With r²SCAN, we obtain for S at the 52.2° Σ75 (3 -4 0)/(2 -11 10) asymmetric GB in bcc Mo (energetically lowest configuration sampled, 5.37 solute atoms per square nanometre) (remark: not checked against measurements; the solute changed the boundary's structure; a lower structure may exist) a mean segregation energy per solute atom from the most favorable site in bulk Mo, negative if bound of -2.73 eV.